Computed values

Within r²SCAN+rVV10, the etch step HF(g) → F (on 1 Ta) + H (on 1 C) (HF breaking its H-F bond) on clean (100) surface of TaC (1.29 nm² slab cell) is found to have a Bader charge on the reacting Ta atom in the transition state of 2.12 e, a Bader charge on the reacting C atom in the transition state of -1.91 e, a Bader charge on the reacting F atom in the transition state of -0.75 e and a Bader charge on the reacting H atom in the transition state of 0.54 e.